Computed values

BEEF-vdW run on IrNiSn4 [P4/mmm] (remark: doubtful: it includes the strain energy of another functional's geometry) finished: ΔHf = -0.17 eV atom⁻¹
optPBE-vdW run on Y₅Sc₃P₈ (yttrium scandium phosphide) [R-3m] finished: ΔHf = -1.65 eV atom⁻¹
DFT (LDA) run on Te2AsPS [C2/m] finished: ΔHf = -0.03 eV atom⁻¹
DFT (r2SCAN) run on Ti₂WAl intermetallic [Fm-3m] finished: ΔHf = -0.28 eV atom⁻¹
hybrid DFT (HSE06) run on LaCu₃ intermetallic [P6₃/mmc] finished: ΔHf = -0.10 eV atom⁻¹
DFT (r2SCAN) run on FeCo₃B₄ (iron cobalt boride) [Pm] finished: ΔHf = -0.27 eV atom⁻¹
DFT (r2SCAN) run on BaY2O2 [I4/mmm] finished: ΔHf = -2.52 eV atom⁻¹
DFT (r2SCAN) run on Hf₃ZrTi₄Pd₄ intermetallic [I4mm] finished: ΔHf = -0.48 eV atom⁻¹
DFT (LDA) run on Be₂SnSiSb₄ [I-4] (remark: doubtful: it includes the strain energy of another functional's geometry) finished: ΔHf = 0.07 eV atom⁻¹
DFT (r2SCAN) run on Sr₄SnP (strontium tin phosphide) [P4/mmm] finished: ΔHf = -0.85 eV atom⁻¹
DFT (LDA) run on Cs₄LiAg₃Ti₂Te₈ [C2] (remark: doubtful: it includes the strain energy of another functional's geometry) finished: ΔHf = -0.79 eV atom⁻¹
rMS-RPBEl run on Mg₅Pt₃ intermetallic [I4/mcm] (remark: doubtful: it includes the strain energy of another functional's geometry) finished: ΔHf = -0.67 eV atom⁻¹
RPA@PBEsol run on V₄CoRu₃ intermetallic [Im-3m] (remark: doubtful: it includes the strain energy of another functional's geometry) finished: ΔHf = -0.24 eV atom⁻¹
N12 run on RhAu₃Cu₄ intermetallic [C2/m] (remark: doubtful: it includes the strain energy of another functional's geometry) finished: ΔHf = -0.04 eV atom⁻¹
PBEsol+SOC run on LaRh₄Hg intermetallic [F-43m] (remark: doubtful: it includes the strain energy of another functional's geometry) finished: ΔHf = -0.26 eV atom⁻¹
hybrid DFT (HSE06) run on ScZr4Co5 [P4/mmm] (remark: doubtful: it includes the strain energy of another functional's geometry) finished: ΔHf = -0.52 eV atom⁻¹
PET-OMat-S (machine-learned potential) run on Mg₂La₈In intermetallic [C2/m] finished: ΔHf = -0.12 eV atom⁻¹
WC run on Mg₂Au₃Ag₄ intermetallic [C2/m] (remark: doubtful: it includes the strain energy of another functional's geometry) finished: ΔHf = -0.29 eV atom⁻¹
hybrid DFT (HSE06) run on PdCo₂NiGe₂ (palladium cobalt nickel germanide) [P3m1] (remark: doubtful: it includes the strain energy of another functional's geometry) finished: ΔHf = -0.21 eV atom⁻¹
hybrid DFT (HSE06) run on Hf₃Sc₃Ru₄Ga₂ intermetallic [I4/mmm] finished: ΔHf = -0.84 eV atom⁻¹
TM run on BiSbSeTe2 [P2/m] (remark: doubtful: it includes the strain energy of another functional's geometry) finished: ΔHf = -0.26 eV atom⁻¹
DFT (LDA) run on V₂WSiGe₅ [P1] (remark: doubtful: it includes the strain energy of another functional's geometry) finished: ΔHf = -0.21 eV atom⁻¹
hybrid DFT (HSE06) run on Mg5PdCu4 [P4/mmm] (remark: doubtful: it includes the strain energy of another functional's geometry) finished: ΔHf = -0.26 eV atom⁻¹
hybrid DFT (HSE06) run on Zr₃Pd₂In intermetallic [P4/mmm] (remark: doubtful: it includes the strain energy of another functional's geometry) finished: ΔHf = -0.58 eV atom⁻¹